Task: estimate the r²SCAN+rVV10 result for ZrFeSi (Pnma).
Answer: rigidity modulus 99 GPa and elastic modulus (E) 246 GPa

Q: What does r2SCAN give for Y₂Co₃Al₉(010) (#63) (no spin)?
A: The workfunction is 3.35 eV.

Task: estimate the the study of a defect (r²SCAN, against HSE06's band edges) result for Zn at an interstitial site in Sr₂Hf₃O₈ (#12).
Answer: mid-gap defect formation energy in the most favourable chemical-potential limit 0.90 eV and midgap interstitial formation energy E_form relative to the elemental phase 0.90 eV

Q: What does r2SCAN give for BaPd₃In₂(303̄1) (#191)?
A: The workfunction is 3.36 eV.

Q: What does r2SCAN give for Na₂HgO₂(110) (#139)?
A: The surface energy per unit area is 0.32 J/m2.

Q: What does r2SCAN give for a neutral missing O atom in CdZn₂O₃ (#9) (O-rich)?
A: The formation energy is 3.10 eV.

Q: What does a learned potential, on slabs that it relaxed and DFT didn't give for NbMoB (#63) (face: (0 1 0))?
A: The average surface energy of the equilibrium crystal shape from slabs relaxed with a machine-learned potential rather than DFT is 3.68 J/m2, the relative area of the predominant {hkl} family on the equilibrium crystal shape (ECS), from MLIP-optimized slabs without DFT reoptimization is 26 %, the equilibrium crystal shape (ECS) flatness (slabs relaxed by ML potential, not DFT) is 1.01, the Wulff shape elongation (MLIP-relaxed slabs, no DFT relaxation) is 1.01, the ECS sphericity from MLFF-relaxed slabs without DFT relaxation is 0.97 and the Wulff area fraction of {010} from slabs relaxed with a machine-learned potential and not with DFT is 3 %.

Task: estimate the r2SCAN result for SrNi₄Zn₈ (#139).
Answer: magnetic moment 0.00 μ_B/atom

Q: What does r2SCAN give for W₆Fe₇(0001) (#166)?
A: The surface energy per unit area is 3.10 J/m2.

Q: What does r²SCAN+rVV10, against HSE06's band edges give for a substitutional Na impurity at the In site in InAl₂As₃ (#9)?
A: The depth of the defect's deepest level from the nearer band edge is 0.85 eV.

Task: estimate the r²SCAN+rVV10 result for K₂Ca(SeO₃)₂ (#166).
Answer: density 3.46 g cm⁻³, decomposition energy (negative if stable) -6 meV/atom and energy of cohesion 4.27 eV/atom

Task: estimate the r²SCAN+U result for Hf2MoO6 (P-1).
Answer: formation energy from the elements -3.21 eV/atom

Q: What does HSE06 give for ammonium tribromostannate(II) (NH₄SnBr₃) (#62)?
A: The calculated band gap is 3.46 eV.

Q: What does r2SCAN give for hafnium disilicide (HfSi₂) (#181)?
A: The magnetic moment is 0.00 μ_B/atom.

Q: What does HSE06 give for VSe₂I₂ (#12)?
A: The calculated band gap is 1.71 eV.

Task: estimate the r2SCAN result for SrGaSiH (#156).
Answer: density 4.13 g cm⁻³, decomposition energy (negative if stable) -17 meV/atom and energy of cohesion 3.42 eV/atom